Calculated properties

r²SCAN+rVV10 run on SiH3(NMe2) adsorbed on bare IrO2(110), coverage 0.83 per nm², intact (remark: partly dissociated, with a bond stretched by over 18%; the thin slab distorts; at best metastable, as a reacted form is lower in r2SCAN+rVV10) finished: min. d(Si–Ir), adsorbate Si to surface Ir = 2.46 Å, min. d(N–Ir), adsorbate N to surface Ir = 2.14 Å, min. d(H–Ir), adsorbate H to surface Ir = 1.61 Å, maximum change in Si–H bond length upon adsorption = 0.297 Å, maximum change in Si–N bond length upon adsorption = 0.127 Å, maximum change in C–N bond length upon adsorption = 0.045 Å
rev-vdW-DF2 run on SiH4 adsorbed on Ir(211) precovered with 12.8 F per nm², 1.09 nm² cell (remark: the layer rearranges into a higher form than its reference, and a lower one may exist; a pose with a barely broken bond is lower; an adsorbed state may be short-lived; it may split as it lands) finished: minimum bond length from adsorbed-species silicon to surface iridium = 2.42 Å, minimum bond length from adsorbed-species hydrogen to surface iridium = 1.64 Å, maximum Si–H bond distance in the adsorbate = 1.89 Å